Mg2Ru3Ir2Si3 (R-3m) was studied in DFT (r2SCAN), where its magnetic moment equals 0.00 μB/atom. TlUF6 (R-3m) was studied in DFT (r2SCAN) (remark: the magnetic order is undecided), where its magnetic moment equals 0.12 μB/atom. Within DFT (PBEsol), trigonal Ag2Sr3H9 (P-3m1) is found to have a magnetic moment of 0.00 μB/atom. Within DFT (PBEsol), orthorhombic Rh2MnTc (Pmma) is found to have a magnetic moment of 0.00 μB/atom. cubic AgHS (P2_13) was studied in DFT (r2SCAN), where its magnetic moment equals 0.00 μB/atom. Within DFT (PBE), rhombohedral NbScMg2O6 (R3) is found to have a magnetic moment of 0.00 μB/atom. hexagonal Eu2NBr (P6_3/mmc) was studied in DFT (r2SCAN), where its magnetic moment equals 3.50 μB/atom. Within r2SCAN+rVV10, orthorhombic Tl2AuAs (Cmcm) is found to have a magnetic moment of 0.00 μB/atom. cubic AlRu2Pa (Fm-3m) was studied in DFT (r2SCAN), where its magnetic moment equals 0.00 μB/atom. Within r2SCAN+U, orthorhombic CrLuF6 (Imma) is found to have a magnetic moment of 0.00 μB/atom. ZrVIr6 (P4/mmm) was studied in DFT (PBE), where its magnetic moment equals 0.00 μB/atom. Within DFT (r2SCAN), CaAl2O4 (P21/m) is found to have a magnetic moment of 0.00 μB/atom. Within DFT (PBE), NdO2 (Pa-3) (remark: 4f moments left out) is found to have a magnetic moment of 0.33 μB/atom. Within DFT (r2SCAN), tetragonal InCsTe2 (I4/mcm) is found to have a magnetic moment of 0.00 μB/atom. Within vdW-DF3-opt2, orthorhombic AuTlS (Cmcm) is found to have a magnetic moment of 0.00 μB/atom. cubic MoKCs2F6 (Fm-3m) was studied in DFT (r2SCAN) (remark: the magnetic order is undecided), where its magnetic moment equals 0.00 μB/atom. monoclinic Gd6C2O5 (C2/m) was studied in DFT (PBE), where its magnetic moment equals 1.08 μB/atom. Within DFT (r2SCAN), monoclinic TiVO5P (C2/c) is found to have a magnetic moment of 0.00 μB/atom. Within r2SCAN+rVV10, monoclinic ThAu2Tl2Te4 (C2/m) is found to have a magnetic moment of 0.00 μB/atom. Within r2SCAN+U, triclinic WLi2Cl6 (P-1) (remark: the magnetic order is undecided) is found to have a magnetic moment of 0.22 μB/atom. Within DFT (PBE), Rb2NiF6 (Fm-3m) is found to have a magnetic moment of 0.00 μB/atom. Within DFT (r2SCAN), monoclinic VTaLaSrO6 (Pc) is found to have a magnetic moment of 0.00 μB/atom. Within r2SCAN+rVV10, orthorhombic UNF2 (Cmcm) (remark: the magnetic order is undecided) is found to have a magnetic moment of 0.25 μB/atom. rhombohedral La2BrCl2 (R3m) was studied in HSEsol, where its magnetic moment equals 0.08 μB/atom.